Calculated properties

α-cristobalite SiO2(101) slab bearing 4.9 single silanols (≡Si-OH) per square nanometer of surface, band of the Si-O stretch of OH bonded to Si (mixed with the motion of the slab's own bonds; bend of OH bonded to Si; 5 modes per cell) at the reacting site before the step O-Ru(C5H5)* + HCOOH → O-Ru(O2CH)* + CpH (earlier: RuCp2 binds at O-H and loses Cp as CpH), simulation cell of 1.6 nm² by r²SCAN+rVV10 => avg. bond length (stretching bonds) 1.630 Å, Cartesian spring constant between the bonded atoms along the internuclear axis 26.2 eV/Å², participation of the named motion in the band 65 %